DFT results

Crystal, Symmetry, System, Functional, Result
HfTaNb2N4, "P3m1, trigonal", -, AM05, "near-Fermi-level density of states (DOS, window half-width ≈ 0.2 eV) 0.183 states/eV per atom"
FeNiB2, "Imma, orthorhombic", "+4.5% biaxial strain in the (001) plane, other dimensions held", DFT (PBEsol), "near-Fermi-level density of states (DOS, window half-width ≈ 0.2 eV) 0.473 states/eV per atom; spin polarization near the Fermi level -51.21 %; maximum spin magnetic moment on a single atom 0.947 μ_B; E_strain 57.75 meV/atom; average in-plane normal stress (+ tensile, − compressive) 23.88 GPa"